Simulation summary

Experiment gives Ba2PbO4 (I4/mmm) a = 4.296, c = 13.3 Å (K2NiF4 type). When Ruddlesden-Popper barium orthoplumbate is calculated with PBEsol, the average nearest-neighbor distance is 2.275 Å, the unit-cell edge length a is 4.323 Å, the c is 13.26 Å and the average nearest-neighbor distance at the 6-coordinate Pb site is 2.161 Å.

We ran r2SCAN on rhombohedral CsBiF4 (cesium bismuth fluoride) in R-3m (+0.75% [0001]/[1-100] shear strain) and found that its average nearest-neighbor distance is 2.428 Å, its smallest first-neighbour distance of cesium is 2.932 Å and its longest center-to-vertex distance in the Cs coordination polyhedron is 2.946 Å.

We ran PBEsol on Cu3Sn in Pm-3m (on the lattice of Pt3Sn) and found that its average nearest-neighbor distance is 2.833 Å and its average nearest-neighbor distance at the 12-coordinate Cu site is 2.833 Å.

When ZrRuSi in P-62m (+2.25% shear strain between [1-100] and [11-20]) is calculated with PBEsol, the average nearest-neighbor distance is 2.556 Å, the smallest first-neighbour distance of zirconium is 2.705 Å and the longest center-to-vertex distance in the Zr coordination polyhedron is 3.048 Å.